DFT results

Nb<sub>2</sub>W<sub>3</sub>Mo<sub>2</sub> (R-3m); r2SCAN; volume per atom: 16 Å³/atom